Simulation summary

With PBEsol on r2SCAN+rVV10 geometries, we obtain for a ferroelectric Pca2_1 Hf₀.₅Zr₀.₅O₂(111) film sandwiched between Ru(0001) electrodes under short-circuit conditions (6 cation planes thick, ordered alloy, hcp Ru strained to fit the film, abrupt single-domain model, polarization counted from cubic fluorite, with W in place of all the outermost cations and 1 O added for each outermost cation at its top interface, polarized away from the top interface) (remark: not checked against measurements; the film became distorted at an interface) a top-contact Schottky barrier for electrons minus that of the stoichiometric contact of -0.05 eV.

With PBEsol on r2SCAN+rVV10 geometries, we obtain for a ferroelectric Pca2_1 Hf₀.₅Zr₀.₅O₂(001) film sandwiched between W(110) electrodes under short-circuit conditions (8 cation planes thick, ordered alloy, bcc W strained to fit the film, abrupt single-domain model, polarization counted from cubic fluorite, with 1/2 O added and 1/2 H added for each outermost cation at its top interface, polarized toward the top interface) (remark: not checked against measurements) a top-contact Schottky barrier for electrons minus that of the stoichiometric contact of -0.22 eV.